First-principles data

1. olivine-type sodium tetrachlorozincate: r²SCAN+rVV10 volume per atom 24.3 Å³/atom
2. NiTcO3 [R-3]: r²SCAN+rVV10 volume per atom 10.2 Å³/atom
3. Bi<sub>2</sub>Se<sub>2</sub>S [R-3m, rhombohedral]: hybrid DFT (HSE06) calculated direct band gap 0.81 eV
4. Cs<sub>3</sub>LaBr<sub>6</sub> [P2<sub>1</sub>/c, monoclinic]: r²SCAN+rVV10 volume per atom 44.1 Å³/atom
5. GdCu2 [Imma]: r²SCAN+rVV10 (remark: the magnetic order is undecided) highest magnetic moment on any atom 7.13 Bohr magnetons, magnetic polarization J 1.64 T, absolute spin polarisation at the Fermi level 4 %, energy by which FM order is favored over the best competing order 2 meV per magnetic atom
6. quartz-type gallium arsenate: hybrid DFT (HSE06) net spin moment 0.00 Bohr magnetons per atom
7. rubidium hexafluoronickelate(IV) [Fm-3m, cubic]: r²SCAN+U volumetric mass density 3.84 g/cm3, ΔE vs. competing phases -108 meV/atom
8. RaCrO4 [I41/amd]: r²SCAN+U volumetric mass density 5.74 g/cm3
9. Na<sub>2</sub>HgS<sub>2</sub> [C2/m, monoclinic]: r²SCAN+rVV10 E<sub>f</sub> -0.90 eV per atom
10. LiFeScS<sub>3</sub> [C2/m, monoclinic]: a test of r²SCAN+rVV10's magnetic order (no splitting calculated) average altermagnetic spin splitting (HSE06) 0.000 eV
11. KLaOsO6 [P312]: DFT (r2SCAN) net spin moment 0.00 Bohr magnetons per atom
12. Na4IrO4 [Pmmm]: DFT (r2SCAN) volumetric mass density 4.27 g/cm3, ΔE vs. competing phases 221 meV/atom, cohesive energy (E<sub>coh</sub>) 3.75 eV per atom
13. alpha-cesium tin bromide: hybrid DFT (HSE06) calculated E<sub>g</sub> 0.68 eV
14. K5Lu6VO13 [P-6m2]: r²SCAN+U (remark: the magnetic order is undecided) highest magnetic moment on any atom 1.53 Bohr magnetons, magnetic polarization J 0.06 T, energy by which FM order is favored over the best competing order 0.0 meV per magnetic atom
15. Li4CoF7 [F-43m]: r²SCAN+U net spin moment 0.00 Bohr magnetons per atom
16. Ga<sub>2</sub>ZrI<sub>6</sub> [P-31m, trigonal]: rev-vdW-DF2 volume per atom 38.8 Å³/atom